Within B2GP-PLYP-D3(BJ)//ωB97X-D3(BJ), electron-impact ion-pair formation from gas-phase CBr3 giving CBr2⁺ and Br⁻ (remark: not checked against measurements) is found to have a thermochemical reaction threshold ΔE(0 K) of 7.78 eV.
an O vacancy near the SiO2/strained-Si0.75Ge0.25(001) interface, strain set by Si (0.9 Å into the Si0.75Ge0.25 from interface 1, total charge 0, reaction: Si-Si + HF → Si-F + H-Si) was studied in r2SCAN+rVV10 (remark: one path at one site in one model; not checked against measurements), where its apparent reaction barrier measured from the isolated neutral site and gaseous HF equals 0.58 eV and its final-state energy relative to the isolated neutral site and gas-phase HF equals -1.79 eV.
*SiF2N(CH3)2 → *SiFN(CH3)2 + *F on Mo3Si(110) (Si-terminated) was studied in harmonic transition-state theory on rev-vdW-DF2 (remark: this method missed its lab check on barriers), where its log₁₀ of the forward rate constant k_f (s⁻¹) at 200 °C equals 5.0, its log₁₀ of the forward rate constant k_f (s⁻¹) at 300 °C equals 6.4, its log₁₀ of the forward rate constant k_f (s⁻¹) at 400 °C equals 7.3 and its log10(k_rev/s⁻¹) at 300 °C, per site at unit coverages equals 9.8.
a freestanding (100)-oriented film of θ-phase Al2O3 (C2/m, 6 cation layers thick) (indexed with a = 11.8 Å, b = 2.9 Å, c = 5.6 Å, clean slab biaxially strained by +2%) was studied in r2SCAN+rVV10 (remark: not checked against measurements), where its mean Bader charge of the cations in cation layer 1, counted inward from the surface and averaged over the two faces equals 2.50 e, its mean Bader charge of the cations in cation layer 2, counted inward from the surface and averaged over the two faces equals 2.51 e and its mean Bader charge of the cations in cation layer 3, counted inward from the surface and averaged over the two faces equals 2.51 e.